Computed values

Within r2SCAN, D022 MoNi$_{3}$ is found to have a ΔE$_{f}$ of -0.03 eV per atom.
Within r2SCAN+rVV10, CsDyZnSe3 (space group Cmcm) is found to have a ΔE$_{f}$ of -1.67 eV per atom.